{"formula": "B2 AlRu", "sg": "Pm-3m", "case": "at 6 GPa", "xc": "PET-MAD-S 1.6 (machine-learned potential)", "remark": "without LO-TO splitting", "highest optical phonon frequency at Γ [cm^-1]": 340}